* Cd2 Sb2 Te5 (space group P-3m1, trigonal), uniaxial strain ∥ [11-20]: +2.25%: PBE+D3(BJ) lattice constant a 4.286 Å, lattice constant c 16.46 Å, density 6.914 g/cm³, mean distance to the nearest neighbour 2.989 Å, shortest distance from Cd to its first shell of neighbours 2.982 Å, longest distance from Cd to its first shell of neighbours 3.029 Å
* O6 Ru1 Sr2 Zr1 (space group C2/m, monoclinic), uniaxial strain ∥ [001]: -0.8%: GGA-PBE lattice constant a 9.883 Å, lattice constant b 5.741 Å, lattice constant c 5.713 Å, density 5.808 g/cm³, mean distance to the nearest neighbour 2.120 Å, shortest distance from O to its first shell of neighbours 1.997 Å
* Cr4 Sc2 Si5 (space group Ibam, orthorhombic): GGA-PBE lattice constant a 7.561 Å, lattice constant b 16.12 Å, lattice constant c 4.895 Å
* Mo2 Re1 S8 Ti1 (space group Imm2, orthorhombic), uniaxial strain ∥ [100]: +0.5%: PBE+D3(BJ) lattice constant a 3.172 Å, lattice constant b 23.82 Å, lattice constant c 5.501 Å, density 5.452 g/cm³, mean distance to the nearest neighbour 2.390 Å, shortest distance from Ti to its first shell of neighbours 2.386 Å